{"compound": "monoclinic BaSrBi4O8", "space_group": "Cm", "method": "DFT (r2SCAN)", "remark": "doubtful: it includes the strain energy of another functional's geometry", "formation energy [eV/atom]": -1.87}
{"compound": "monoclinic NiTaNb2W4", "space_group": "C2/m", "method": "DFT (r2SCAN)", "formation energy [eV/atom]": 0.07}